Computed values

[LAK] Zr2CrAg (space group No. 123) (remark: doubtful: it includes the strain energy of another functional's geometry): formation energy per atom = 0.27 eV/atom
[vdW-DF-C09] C3IN (space group P21/m), on the lattice of C3BrN: electron band mass = 0.51 m0
[DFT-PBEsol] PdNi6Co3Sn2 (space group P-3m1): ρ_calc = 9.836 g/cm3, average nearest-neighbor distance ⟨dNN⟩ = 2.464 Å, lattice parameter a = 4.104 Å, lattice constant c = 10.10 Å, average first-shell bond length around the Co site = 2.658 Å
[DFT-r2SCAN] ZrSnS2Se2, 2D form, biaxial strain ε∥ = +0.5% (remark: doubtful): ionization potential = 6.47 eV
[DFT-PBEsol] VRuNiSi3 (space group No. 25): N(E) within ~0.2 eV of EF = 0.440 states/eV per atom
[PBEsol+D3] ordered Al0.8Ga0.2Sb (space group No. 82): volume per atom = 29.1 Å3/atom
[r2SCAN-L] τ-MnAl (space group No. 123): N(E) within ~0.2 eV of EF = 0.511 states/eV per atom, mean Fermi velocity ⟨vF⟩ = 4.847 10⁵ m/s, spin polarisation in the vicinity of the Fermi level = -38.85 %, largest atomic spin magnetic moment = 2.500 μ_B [measured: MnAl (τ, P4/mmm): ordered moment = 1.94 μB (for Mn)]
[DFT-r2SCAN] ScHf2VC4 (space group No. 10): shortest center-to-vertex distance in the C coordination polyhedron = 2.173 Å, longest C–neighbour distance in the first coordination sphere = 2.325 Å
[r2SCAN+rVV10] Co2InAg3Ru4 (space group No. 38): N(E) within ~0.2 eV of EF = 0.656 states/eV per atom, spin polarisation in the vicinity of the Fermi level = -14.83 %, largest atomic spin magnetic moment = 2.154 μ_B
[TM] CdHfN2 (space group No. 141), same cell size and shape as ZnHfN2: reciprocal of the direction-averaged inverse hole effective mass = 0.557 m0
[DFT-HSE06] Fe5AlSi4 (space group No. 123): computed VBM–CBM gap = 0.00 eV
[HSE06+D3] ordered AsSe1.5S0.5 (space group No. 8), same cell size and shape as Sb2Se3S: average nearest-neighbor distance ⟨dNN⟩ = 2.318 Å
[DFT-PBEsol] Pb4SnSeTe4 (space group No. 139): Debye temperature ΘD from the average sound velocity = 194.1 K
[SevenNet-0 (machine-learned potential)] KVHFI2 (space group Pmmm): Hill-averaged shear modulus GH = 17.37 GPa, VRH Young's modulus = 44.62 GPa, ν (Hill average) = 0.284, longitudinal acoustic velocity (polycrystalline average) = 3.871 km/s, aggregate shear-wave velocity VS = 2.124 km/s, Debye temperature ΘD from the average sound velocity = 237.5 K
[CHGNet 0.3.0 (machine-learned potential)] Ti3MoRu3Co (space group No. 99): c44 = 20.65 GPa, ν (Hill average) = 0.442, longitudinal acoustic velocity (polycrystalline average) = 5.054 km/s, aggregate shear-wave velocity VS = 1.630 km/s, Debye temperature ΘD from the average sound velocity = 227.4 K
[DFT-r2SCAN] RbFeF6 (space group R-3m): c33 = 46.01 GPa, c44 = 2.52 GPa, largest atomic spin magnetic moment = 2.507 μ_B, ν (Hill average) = 0.337
[DFT-HSE06] GaAl7P2As6 (space group No. 6): lattice parameter a = 6.883 Å, b-axis length = 3.977 Å, lattice constant c = 13.18 Å, ρ_calc = 3.599 g/cm3, average nearest-neighbor distance ⟨dNN⟩ = 2.416 Å, β angle of the conventional unit cell = 100.0 °
[DFT-PBEsol] InAl4N2P3 (space group R3m): volume per atom = 17.2 Å3/atom
[r2SCAN+D3(BJ)] ordered W0.5Mo0.5S2 (space group No. 187): formation energy per atom = -1.02 eV/atom
[DFT (LDA)] Rb2TeO2F4 (space group I4/m), -2.25% uniaxial strain along [100]: axial stress under uniaxial loading (tensile positive) = -0.556 GPa
[vdW-DF-C09] PdAgF4 (space group C2/m): computed VBM–CBM gap = 0.00 eV
[DFT-PBEsol] CsBe4As3 (space group P4/mmm): reciprocal of the direction-averaged inverse hole effective mass = 0.245 m0, Hill-averaged shear modulus GH = 36.65 GPa, VRH Young's modulus = 88.18 GPa, c11 = 132.6 GPa, c12 = 7.57 GPa
[DFT-r2SCAN] VAs2 (space group No. 139): N(E) within ~0.2 eV of EF = 0.620 states/eV per atom, mean Fermi velocity ⟨vF⟩ = 5.363 10⁵ m/s, Hill-averaged shear modulus GH = 62.24 GPa, VRH Young's modulus = 159.6 GPa, c11 = 252.7 GPa, c12 = 65.96 GPa
[AM05] GaNbO4 (space group No. 30) (remark: doubtful): reciprocal of the direction-averaged inverse hole effective mass = 2.190 m0
[DFT-HSE06] IrCu11 (space group No. 12): formation energy per atom = 0.04 eV/atom
[DFT-HSE06] Al4GeSb2Se (space group No. 121), same cell size and shape as Ga4GeSb2Se: computed minimum direct band gap = 1.377 eV
[MACE-MPA-0 (machine-learned potential)] Mn4Rh4CuIr3Si4 (space group No. 215): formation energy per atom = -0.46 eV/atom
[PET-OMat-S+D3(BJ) (machine-learned potential)] Ba3ZrTi2O9 (space group No. 25), at 6 GPa: volume per atom = 13.2 Å3/atom
[DFT-r2SCAN] FrCsAu6Se4 (space group No. 12), under biaxial strain of +1.6% in the (010) plane (remark: doubtful: it relaxed to a cell whose proportions differ from the given one's by over 8%): volume per atom = 32.5 Å3/atom
[DFT-r2SCAN] Sn4GeSiC2 (space group No. 6), +1.5% [100] uniaxial strain: lattice parameter a = 6.538 Å, b-axis length = 3.920 Å, lattice constant c = 7.068 Å, ρ_calc = 5.496 g/cm3, average nearest-neighbor distance ⟨dNN⟩ = 2.143 Å, shortest center-to-vertex distance in the Sn coordination polyhedron = 2.269 Å
[SCAN] Cs2SnCl2At2 (space group No. 139), at 0.5 GPa: computed minimum direct band gap = 1.690 eV
[DFT-r2SCAN] Zr5Al2C3 (space group No. 166): ρ_calc = 5.474 g/cm3, average nearest-neighbor distance ⟨dNN⟩ = 2.442 Å, lattice parameter a = 3.329 Å, lattice constant c = 51.78 Å, ⟨d⟩ from the Al site to its 12 NNs = 3.195 Å